Calculated properties

HSE06@PBE gives the (110) surface of cristobalite-like GeSe2 [I-42d] (14.3 Å film) an E_vac − E_VBM of 6.72 eV.